Calculated properties

| crystal | symmetry | case | method | conduction band minimum below the vacuum level [eV] |
|---|---|---|---|---|
| (112̄0)-oriented CdZnSeTe surface | R3m | 8.8 Å thick | HSE06@PBE | 3.82 |